When a F atom occupying an O lattice site in InVO₄-V (site 4g at 0.29 0.4 0.04, in the growth that favours it most) is calculated with r²SCAN with HSE06 band edges (remark: further charges may be stable), the formation energy with Fermi level at valence band top (charge 0) is 0.26 eV.
When trigonal Si₃N₄(101̄0) on top of trigonal GeO₂(101̄0) is calculated with r²SCAN+rVV10, the work of separation is 2.46 J/m², the shortest distance across is 1.62 Å and the interface dipole is -1.19 eV.
When BaRhZn in P4/nmm is calculated with r2SCAN meta-GGA, the energy of formation is -0.37 eV/atom.
We ran r²SCAN + spin-orbit coupling on MgV2Pd9 in P4/mmm and found that its orbital moments (spins along c, V) is 0.004 μB and its orbital moments (spins along a, V) is 0.011 μB.
We ran HSE06 + spin-orbit coupling on holes in Cd4ZnTe5 in R3m and found that its highest power factor over relaxation time (300 K) is 4.5 ×10¹⁰ W/(m K² s), its highest power factor over relaxation time (600 K) is 13 ×10¹⁰ W/(m K² s) and its highest power factor over relaxation time (900 K) is 24 ×10¹⁰ W/(m K² s).
When ScCrRh₆ in P4/mmm is calculated with r²SCAN + spin-orbit coupling, the magnetic anisotropy constant is 0.38 MJ/m³ and the magnetic anisotropy energy is 0.27 meV per magnetic atom.
We ran r²SCAN+rVV10 with HSE06 band edges on P4/nmm BiOF(001) on Cmcm NaAlF4(010) (remark: this method missed its lab check) and found that its conduction offset (film less substrate) is -2.92 eV.
We ran r2SCAN meta-GGA on YAl₃N₄ in Cm and found that its refractive indices for light polarised (at θ = 66° from z and φ = 180° from x) is 2.204, its refractive indices for light polarised (along b) is 2.253 and its refractive indices for light polarised (at θ = 24° from z and φ = 0° from x) is 2.278.
When Mg₂ScTa₃N₆ in C2/m is calculated with r2SCAN meta-GGA, the daylight through a 10 nm film is 63 %.
We ran r2SCAN meta-GGA on Sc6AgC4 in Cmcm and found that its energy above hull is 93 meV/atom, its cohesive energy is 5.72 eV/atom, its states at Fermi level is 0.27 per eV per atom, its unenhanced Sommerfeld coefficient is 7.2 mJ/(mol K²) and its density is 4.15 g/cm³.
We ran r2SCAN meta-GGA on CaAg₆F₁₂ in P1̄ and found that its volume is 15.1 Å³/atom.
When Sc₆RuGe₂ in P6̄2m is calculated with r2SCAN meta-GGA, the Curie temperature is 29 K.
When NaInGe2O6 in C2/c is calculated with r2SCAN meta-GGA, the rms displacement at 298 K (Ge, a) is 0.069 Å, the rms displacement at 298 K (Ge, b) is 0.077 Å, the rms displacement at 298 K (Ge, c) is 0.071 Å, the rms displacement at 298 K (O, a) is 0.089 Å, the rms displacement at 298 K (O, b) is 0.102 Å and the rms displacement at 298 K (O, c) is 0.093 Å.
We ran r2SCAN meta-GGA on the 193Ir Mössbauer resonance in La₄NiIr₂ in C2/m and found that its quadrupole splitting (Ir) is -4.08 mm/s, its field gradient Vzz (Ir) is -26.4 ×10²¹ V/m² and its field gradient's asymmetry (Ir) is 0.12.
We ran r2SCAN meta-GGA on BaMgP2O7 in P21/c (at 300 K) and found that its lattice thermal conductivity within one 100 nm grain (c) is 0.99 W/(m K).
We ran r²SCAN shifted to the HSE06 gap on ordered Rb₀.₅K₀.₅O₃ in C2/m and found that its refractive index at 589 nm is 1.38 and its direct absorption at 589 nm is 8.9 per μm.
When CuCrTiS₄ in Cm is calculated with r²SCAN + spin-orbit coupling, the orbital moments (spins along b, Cr) is -0.017 μB and the orbital moments (spins along [1 0 0.06], Cr) is -0.018 μB.
When CuMnOSe in P4/nmm is calculated with r²SCAN + spin-orbit coupling, the orbital moments (spins along [110], Mn) is 0.014 μB, the orbital moments (spins along [1 −1 0], Cu) is 0.021 μB and the orbital moments (spins along [1 −1 0], Mn) is 0.012 μB.
When N on Bi's site in DyNiBi in F-43m is calculated with HSE06 hybrid DFT (remark: 4f levels left out), the transition level above valence band (0/-1) is 0.02 eV, the transition level below conduction band (0/-1) is 0.29 eV, the transition level above valence band (-1/-2) is 0.20 eV and the transition level below conduction band (-1/-2) is 0.11 eV.
When NpNCl in R3̄m is calculated with r²SCAN+rVV10, the mean Bader charge (Np) is 2.18 e, the mean Bader charge (N) is -1.51 e and the mean Bader charge (Cl) is -0.67 e.
We ran r²SCAN+rVV10 on Ba₆IrSe₂Br₃ in C2/m and found that its theoretical band gap is 0.00 eV.
When MgRuPtGa in Pmmm is calculated with r2SCAN meta-GGA, the field gradient Vzz (Pt) is 19.4 ×10²¹ V/m² and the field gradient's asymmetry (Pt) is 0.02.
We ran r2SCAN meta-GGA on Ag2CdSiTeS3 in Cm and found that its rms displacement at 298 K (S, a) is 0.128 Å, its rms displacement at 298 K (S, b) is 0.125 Å and its rms displacement at 298 K (S, c) is 0.121 Å.
When glassy Ge₁₃Te₈₇ is calculated with r²SCAN with HSE06's shift (remark: a learned potential made the glass; this method failed a lab check: Tauc gap, between like materials), the theoretical Tauc gap is 0.593 eV.